Simulation summary

Cs2PdCl5 [P4/mmm] was studied in r²SCAN+rVV10, from the optical spectrum, where its plasma frequency of the conduction electrons equals 2.16 eV.
Within r²SCAN, from the optical spectrum, Ba3CaIr2O9 [P-3m1] is found to have a plasma frequency of the conduction electrons of 1.90 eV.
Within r²SCAN, from the optical spectrum, antiperovskite Ni3InC is found to have a plasma frequency of the conduction electrons of 3.99 eV.
SrCo2P2 [I4/mmm] (wavelength: 633, thickness: 10) was studied in PBEsol, from the optical spectrum, where its plasma frequency of the conduction electrons equals 4.18 eV.
CaCu3Zn2 [Amm2] was studied in r²SCAN, from the optical spectrum, where its plasma frequency of the conduction electrons equals 7.02 eV.
Cs2Ag3BH4 [R3m] was studied in r²SCAN+rVV10, from the optical spectrum, where its plasma frequency of the conduction electrons equals 4.20 eV.
Within r²SCAN+rVV10, from the optical spectrum, Na2Li3Hg2Bi5 [P3m1] is found to have a plasma frequency of the conduction electrons of 1.89 eV.
Th2O2Te [I4/mmm] was studied in r²SCAN+rVV10, from the optical spectrum, where its plasma frequency of the conduction electrons equals 2.53 eV.
Within r²SCAN, from the optical spectrum, Dy2Sc3S6 [P-31c] is found to have a plasma frequency of the conduction electrons of 2.35 eV.
ZrSiSb [Pnma] was studied in r²SCAN, from the optical spectrum, where its plasma frequency of the conduction electrons equals 3.45 eV.
Within r²SCAN+rVV10, from the optical spectrum, BaCu2Sb2 [I4/mmm] is found to have a plasma frequency of the conduction electrons of 2.91 eV.
ThCr2Si2-type BaPd2As2 was studied in r²SCAN, from the optical spectrum, where its plasma frequency of the conduction electrons equals 4.76 eV.
Within r²SCAN, from the optical spectrum, MgCu2Si [P6_3/mmc] is found to have a plasma frequency of the conduction electrons of 5.96 eV.
Within r²SCAN, from the optical spectrum, URe3C [Pm-3m] is found to have a plasma frequency of the conduction electrons of 4.44 eV.
4Hb-tantalum disulphide was studied in r²SCAN, from the optical spectrum, where its plasma frequency of the conduction electrons equals 3.53 eV.
NaBiNb2S4 [R-3m] (wavelength: 633, thickness: 10) was studied in r²SCAN, from the optical spectrum, where its plasma frequency of the conduction electrons equals 3.97 eV.
Within r²SCAN, from the optical spectrum, MgPtGe [Pnma] is found to have a plasma frequency of the conduction electrons of 5.13 eV.
Within r²SCAN+rVV10, from the optical spectrum, Na2TiNiH6 [P4/mmm] is found to have a plasma frequency of the conduction electrons of 3.80 eV.
Mg2Au2Al [I4mm] was studied in r²SCAN, from the optical spectrum, where its plasma frequency of the conduction electrons equals 6.91 eV.
CaNiGeH [P4/nmm] (wavelength: 633, thickness: 10) was studied in PBEsol, from the optical spectrum, where its plasma frequency of the conduction electrons equals 4.38 eV.
Within r²SCAN, from the optical spectrum, PbCu2Te3 [P2_1/m] is found to have a plasma frequency of the conduction electrons of 3.57 eV.
Within r²SCAN, from the optical spectrum, CuGaAl [P4mm] is found to have a plasma frequency of the conduction electrons of 7.28 eV.
LuTe2 [P4/nmm] was studied in r²SCAN+rVV10, from the optical spectrum, where its plasma frequency of the conduction electrons equals 5.10 eV.
Ir3O6(O2) [P2/m] was studied in r²SCAN, from the optical spectrum, where its plasma frequency of the conduction electrons equals 1.98 eV.